Computed values

Formula  System  Method  Remark  Result
the gas-phase oxidative addition Ir(MeCp) + H2S → IrH(MeCp)(SH)  -  PBE0-D3(BJ)//ωB97X-D3(BJ)  the same calculation in ωB97M-V missed its lab check on transition metals' reaction enthalpies; strong spin-orbit coupling is left out  ΔH of reaction at 298 K -370.3 kJ mol⁻¹
ligand-exchange pathway from MoF6 + Ga(CH3)3 to Mo(CH3)F5 + Ga(CH3)2F in the gas phase  -  ωB97M-V//ωB97X-D3(BJ)  not checked against measurements  ΔH of reaction at 298 K -9.6 kJ mol⁻¹; reaction Gibbs free energy (T = 100 °C, p = 1 bar) -16.4 kJ mol⁻¹; reaction Gibbs free energy (T = 200 °C, p = 1 bar) -18.6 kJ mol⁻¹; reaction Gibbs free energy (T = 300 °C, p = 1 bar) -20.8 kJ mol⁻¹; reaction Gibbs free energy (T = 400 °C, p = 1 bar) -23.1 kJ mol⁻¹
gas-phase reaction of V(N(CH3)2)4 with CH3 to form V(CH3NCH2)(N(CH3)2)3 and CH4  -  PW6B95-D3(BJ)//ωB97X-D3(BJ)  the same calculation in ωB97M-V missed its lab check on transition metals' reaction enthalpies; a ground state's spin is unsure  ΔH of reaction at 298 K -107.4 kJ mol⁻¹
gas-phase oxidative addition IrCp + CH3CH2I → Ir(C2H5)CpI  -  ωB97M-V//ωB97X-D3(BJ)  this method missed its lab check on transition metals' reaction enthalpies; strong spin-orbit coupling is left out  ΔH of reaction at 298 K -382.6 kJ mol⁻¹; reaction Gibbs free energy (T = 100 °C, p = 1 bar) -304.6 kJ mol⁻¹; reaction Gibbs free energy (T = 200 °C, p = 1 bar) -283.6 kJ mol⁻¹; reaction Gibbs free energy (T = 300 °C, p = 1 bar) -262.6 kJ mol⁻¹; reaction Gibbs free energy (T = 400 °C, p = 1 bar) -241.9 kJ mol⁻¹
gas-phase abstraction MoH2(EtCp)2 + OH → MoH(EtCp)2 + H2O  -  PW6B95-D3(BJ)//ωB97X-D3(BJ)  the same calculation in ωB97M-V missed its lab check on transition metals' reaction enthalpies  ΔH of reaction at 298 K -208.5 kJ mol⁻¹
gas-phase ligand exchange Sc(Me-amd)Cp2 + Si2H6 → ScHCp2 + CH3NC(CH3)N(CH3)SiH2SiH3  Me-amd: N,N'-dimethylacetamidinate  PBE0-D3(BJ)//ωB97X-D3(BJ)  not checked against measurements  ΔH of reaction at 298 K 142.3 kJ mol⁻¹
ligand-exchange pathway from InHCl2 + SiH4 to InH2Cl + SiH3Cl in the gas phase  -  PBE0-D3(BJ)//ωB97X-D3(BJ)  not checked against measurements  ΔH of reaction at 298 K 20.4 kJ mol⁻¹
gas-phase CH3OH oxidative addition to the (acac)Cu fragment giving (acac)CuH(CH3O)  acac: acetylacetonate  PBE0-D3(BJ)//ωB97X-D3(BJ)  the same calculation in ωB97M-V missed its lab check on transition metals' reaction enthalpies; a species has a lower, rearranged form  ΔH of reaction at 298 K 93.8 kJ mol⁻¹
the gas-phase ligand exchange Sc(C2H5)2Cl + Zn(C2H5)2 → Sc(C2H5)3 + Zn(C2H5)Cl  -  PBE0-D3(BJ)//ωB97X-D3(BJ)  not checked against measurements  ΔH of reaction at 298 K 77.5 kJ mol⁻¹
insertion reaction Ta(CH3)3Cl2 + SiCl2 → Ta(SiCl3)(CH3)3Cl in the gas phase  -  CCSD(T)//ωB97X-D3(BJ)  the same calculation in ωB97M-V missed its lab check on transition metals' reaction enthalpies  ΔH of reaction at 298 K -76.3 kJ mol⁻¹
gas-phase protolysis Ir(cod)Cp + HI → Ir(cod)I + CpH  cod: 1,5-cyclooctadiene  ωB97M-V//ωB97X-D3(BJ)  this method missed its lab check on transition metals' reaction enthalpies  ΔH of reaction at 298 K 87.4 kJ mol⁻¹; reaction Gibbs free energy (T = 100 °C, p = 1 bar) 72.1 kJ mol⁻¹; reaction Gibbs free energy (T = 200 °C, p = 1 bar) 68.3 kJ mol⁻¹; reaction Gibbs free energy (T = 300 °C, p = 1 bar) 64.7 kJ mol⁻¹; reaction Gibbs free energy (T = 400 °C, p = 1 bar) 61.4 kJ mol⁻¹
ligand-exchange pathway from Al(CH3)2Cl + SiH(CH3)3 to AlH(CH3)2 + SiCl(CH3)3 in the gas phase  -  ωB97M-V//ωB97X-D3(BJ)  not checked against measurements  ΔH of reaction at 298 K 56.5 kJ mol⁻¹; reaction Gibbs free energy (T = 100 °C, p = 1 bar) 56.9 kJ mol⁻¹; reaction Gibbs free energy (T = 200 °C, p = 1 bar) 56.9 kJ mol⁻¹; reaction Gibbs free energy (T = 300 °C, p = 1 bar) 56.7 kJ mol⁻¹; reaction Gibbs free energy (T = 400 °C, p = 1 bar) 56.5 kJ mol⁻¹
the gas-phase ligand exchange WH2F4 + SiH4 → WH3F3 + SiH3F  -  CCSD(T)//ωB97X-D3(BJ)  not checked against measurements  ΔH of reaction at 298 K -49.1 kJ mol⁻¹
gas-phase abstraction Rh(MeCp)(chd) + O → Rh(cyclo[C(CH2)CHCHCHCH])(chd) + OH  chd: 1,3-cyclohexadiene  r²SCAN-D4//ωB97X-D3(BJ)  the same calculation in ωB97M-V missed its lab check on transition metals' reaction enthalpies  ΔH of reaction at 298 K -75.0 kJ mol⁻¹
homogeneous gas-phase protolytic reaction between SiH2Cl2 and CH3CH2OH producing SiHCl2OCH2CH3 and H2  -  r²SCAN-D4//ωB97X-D3(BJ)  -  ΔH of reaction at 298 K -115.6 kJ mol⁻¹
the gas-phase abstraction Ta(CH3)3Cl2 + NH2 → Ta(CH2)(CH3)2Cl2 + NH3  -  CCSD(T)//ωB97X-D3(BJ)  the same calculation in ωB97M-V missed its lab check on transition metals' reaction enthalpies  ΔH of reaction at 298 K -39.0 kJ mol⁻¹
ligand-exchange pathway from ScH2Br + BH3 to ScH3 + BH2Br in the gas phase  -  CCSD(T)//ωB97X-D3(BJ)  not checked against measurements  ΔH of reaction at 298 K 147.5 kJ mol⁻¹
homogeneous gas-phase protolytic reaction between Ru(OH)F4 and H2O producing Ru(OH)2F3 and HF  -  CCSD(T)//ωB97X-D3(BJ)  the same calculation in ωB97M-V missed its lab check on transition metals' reaction enthalpies  ΔH of reaction at 298 K -31.6 kJ mol⁻¹
protonolysis reaction MoI4 + (CH3)2NNH2 → Mo(CH3N(CH3)NH)I3 + HI in the gas phase  -  PW6B95-D3(BJ)//ωB97X-D3(BJ)  the same calculation in ωB97M-V missed its lab check on transition metals' reaction enthalpies  ΔH of reaction at 298 K -2.3 kJ mol⁻¹
gas-phase addition Nb((CH3)3CN)(N(CH3)2)3 + BCl3 -> Nb(BCl2NC(CH3)3)(N(CH3)2)3Cl  -  PBE0-D3(BJ)//ωB97X-D3(BJ)  not checked against measurements; a species has a lower, rearranged form  ΔH of reaction at 298 K -145.3 kJ mol⁻¹
the gas-phase ligand exchange Hf(C2H5)2F2 + Zn(C2H5)2 → Hf(C2H5)3F + Zn(C2H5)F  -  PBE0-D3(BJ)//ωB97X-D3(BJ)  not checked against measurements  ΔH of reaction at 298 K 119.1 kJ mol⁻¹
homogeneous gas-phase protolytic reaction between SiH(CH3)3 and PH3 producing CH3SiH(CH3)PH2 and CH4  -  CCSD(T)//ωB97X-D3(BJ)  -  ΔH of reaction at 298 K -21.0 kJ mol⁻¹
gas-phase abstraction from Ta(CH3)3Cl2 by atomic oxygen to form Ta(CH2)(CH3)2Cl2 and OH  -  PW6B95-D3(BJ)//ωB97X-D3(BJ)  the same calculation in ωB97M-V missed its lab check on transition metals' reaction enthalpies  ΔH of reaction at 298 K -24.7 kJ mol⁻¹
gas-phase oxidative addition Cu(hfac) + NH3 → CuH(hfac)(NH2)  hfac: hexafluoroacetylacetonate  ωB97M-V//ωB97X-D3(BJ)  this method missed its lab check on transition metals' reaction enthalpies; a species has a lower, rearranged form; a species is a high-lying triplet, not what would really form  ΔH of reaction at 298 K 215.3 kJ mol⁻¹; reaction Gibbs free energy (T = 100 °C, p = 1 bar) 262.1 kJ mol⁻¹; reaction Gibbs free energy (T = 200 °C, p = 1 bar) 274.8 kJ mol⁻¹; reaction Gibbs free energy (T = 300 °C, p = 1 bar) 287.2 kJ mol⁻¹; reaction Gibbs free energy (T = 400 °C, p = 1 bar) 299.3 kJ mol⁻¹